Computed values

1. c-BN, H incorporated on the N sublattice (H_N): HSE06 (remark: the host's gap may be too narrow) transition level ε(+2/+1) measured from the VBM 3.13 eV, transition level ε(+2/+1) measured down from the CBM 2.66 eV, transition level ε(+1/0) measured from the VBM 3.41 eV, donor ionization energy (+1/0) 2.38 eV, transition level ε(0/-2) measured from the VBM 3.96 eV, transition level ε(0/-2) measured down from the CBM 1.83 eV
2. W_Zr in free-standing monolayer 1T-ZrS2: HSE06 (remark: such values missed their lab check) transition level ε(+2/+1) measured from the VBM 0.48 eV, transition level ε(+2/+1) measured down from the CBM 1.57 eV, ε(+2/+1) − E_vac -6.62 eV, transition level ε(+1/0) measured from the VBM 0.93 eV, donor ionization energy (+1/0) 1.12 eV, ε(+1/0) − E_vac -6.18 eV